Calculated properties

Calculations on tetragonal Co3TlAl2 [P4/mmm] with HSE06 (remark: without LO-TO splitting) yield a highest zone-center phonon frequency of 417 cm⁻¹.